First-principles data

Task: estimate the MACE-MPA-0 (machine-learned potential) result for BiSb3Te6 (space group P21/m) (remark: doubtful: it relaxed to a cell whose proportions differ from the given one's by over 8%).
Answer: atomic volume 36.6 A^3/atom

Q: What does HSE give for the (010) surface of monoclinic La₂CoAg (space group #11) (11.1 Å thin film)?
A: The calculated energy gap is 0.00 eV.

Task: estimate the r²SCAN result for Rb3NbS2Te2 (space group Fmm2).
Answer: me* 1.08 m_e

Q: What does AM05 give for Rh2Cu (space group P-3m1)?
A: The mean density of states in a window of roughly ±0.4 eV centred on EF is 1.212 states/eV per atom.

Task: estimate the DFT-LDA result for Pb substituting for In (next to 6 Au and 4 Cu) in Au3CuIn2 (space group P4mm) (1 in 8).
Answer: mean density of states in a window of roughly ±0.4 eV centred on EF 0.320 states/eV per atom

Q: What does SG4 give for the (100) surface of monoclinic Y₂Pd₂Cu₃ (space group #12) (8.9 Å thin film)?
A: The E_vac − EF is 3.24 eV.

Task: estimate the GGA-PBEsol result for the (100) surface of monoclinic Ru₅Rh (space group #12) (14.1 Å thin film).
Answer: mean density of states in a window of roughly ±0.2 eV centred on EF 1.039 states/eV per atom

Q: What does r²SCAN give for Nb substituting for Hf in HfWSi (space group Pnma) (1 in 8)?
A: The ΔE_sub is 0.71 eV.

Q: What does HSE give for a neutral Mg vacancy in MgZn2S2Se (space group Cm) (36-atom cell)?
A: The calculated largest gap near EF is 2.620 eV, the calculated energy gap between occupied and unoccupied states is 0.000 eV, the net magnetic moment of the simulation cell (spin only) is 2 μB and the largest atomic spin magnetic moment is 0.398 μB.

Task: estimate the GGA-PBEsol result for a (112̄0)-oriented film of Pt₂ZnGe₂ (≈9-Å-thick layer with the outermost Pt substituted by Pd, indices in the ordered crystal's lattice basis).
Answer: average nearest-neighbor distance ⟨dNN⟩ 2.535 Å, z_max − z_min of the atomic positions 6.518 Å and distance from a substituted site to the nearest host atom in the film 2.511 Å

Task: estimate the GGA-PBEsol result for a neutral Sr vacancy (site 1 of 2) in SrBiO3 (space group R3) (30-atom cell, from the pure elements).
Answer: formation energy E_f 7.16 eV

Q: What does GGA-PBEsol give for CsFe2SbP (space group Cmcm)?
A: The magnetization M is 0.25 Bohr magnetons per atom.

Task: estimate the PBEsol+DMFT result for orthorhombic Ru₃Co₃Ni₂ (space group #25).
Answer: largest lasting magnetic moment of any d shell in the paramagnetic regime 0.774 μB, largest instantaneous d-shell moment m_inst 1.625 μB and quasiparticle mass renormalization 1.853

Task: estimate the GGA-PBEsol result for a (010)-oriented film of TiPt₂ (approximately 8 Å thick, with Ag on the outermost Pt sites).
Answer: average nearest-neighbor distance ⟨dNN⟩ 2.664 Å, z_max − z_min of the atomic positions 5.999 Å and distance from a substituted site to the nearest host atom in the film 2.819 Å

Q: What does HSE give for the (112̄0) surface of trigonal CoAu₃Al₆ (space group #156) (6.3 Å thin film)?
A: The calculated energy gap is 0.00 eV.

Q: What does GGA-PBEsol give for CsRbY2Se4 (space group P-6m2)?
A: The elastic stiffness coefficient c13 is 22.65 GPa, the elastic stiffness coefficient c33 is 72.77 GPa, the elastic stiffness coefficient c44 is 23.73 GPa, the νH is 0.249, the isotropic aggregate VP is 3.782 km/s and the transverse elastic wave velocity in the polycrystal is 2.185 km/s.

Q: What does r²SCAN+SOC give for the (110) surface of Ag7Cu3 (space group P4mm) (8.0 Å film)?
A: The E_vac − EF is 4.29 eV.

Q: What does optB88-vdW give for the (0001) surface of hexagonal IrZnIn₂ (space group #194) (8.6 Å thin film) (remark: doubtful: it includes the strain energy of another functional's geometry)?
A: The surface energy γ is 0.98 J m⁻².

Q: What does HSEsol+SOC give for the (112̄0) surface of rhombohedral PdAuIn (space group #166) (4.4 Å thin film)?
A: The calculated energy gap is 0.00 eV.

Task: estimate the PET-OMAD-S (machine-learned potential) result for Nb3WMo6 (space group P21/m).
Answer: formation enthalpy -0.08 eV/atom

Q: What does r²SCAN give for neutral V_Mg (next to 1 Ir, 3 Mg and 3 Pd) in trigonal Mg₆IrPd₂ (space group #164) (36-atom supercell, elemental reference states)?
A: The formation energy E_f is 0.76 eV.

Q: What does GGA-PBEsol give for the (010) surface of ZrTaW2C4 (space group P21/m) (6.2 Å film)?
A: The calculated energy gap is 0.00 eV.

Q: What does BLYP give for the (100) surface of tetragonal LaIrGa₃ (space group #107) (4.3 Å thin film) (remark: doubtful)?
A: The mean density of states in a window of roughly ±0.2 eV centred on EF is 0.933 states/eV per atom.

Q: What does HSE06+D3 give for a 2D sheet of monoclinic BiInTe₃ (space group #11) (2-layer)?
A: The calculated smallest valence-to-conduction band gap at the same k-point is 1.107 eV.